{"formula": "methylated amorphous SiO2 with 2.8 Si-CH3/nm² and 1.4 OH/nm² (model of SiOCH)", "case": "reaction OH* + nPrCOOH → C4H7O2* + H2O (nPrCOOH = butanoic acid), A = 1.45 nm², P = 10 Pa", "xc": "transition-state theory on r2SCAN+rVV10", "remark": "this method missed its lab check on sticking probabilities; one patch of a glass that a learned potential made; the slab may have a lower form", "Arrhenius activation energy referenced to the adsorbed state at 250 °C [eV]": 0.74, "log10(ν / s⁻¹) of the reaction out of the adsorbed state at 250 °C": 12.1, "log10 k_fwd (k_fwd in s⁻¹, adsorbed reactant) at 250 °C": 5.0, "log10(k_rev/s⁻¹) at 250 °C": 8.7, "log10 of the reaction probability per impingement at T = 250 °C": -4.6}